Simulation summary

Within r2SCAN with HSE06's shift, amorphous Hf53Sr30Sc17 oxide (remark: a learned potential made the glass) is found to have a calculated Tauc gap of 5.530 eV and a refractive index at 633 nm of 1.969.
non-crystalline Ge0.48As0.2Se0.32 was studied in r2SCAN with HSE06's shift (remark: a learned potential made the glass; this method failed a lab check: Tauc gap, between like materials), where its calculated Tauc gap equals 0.488 eV.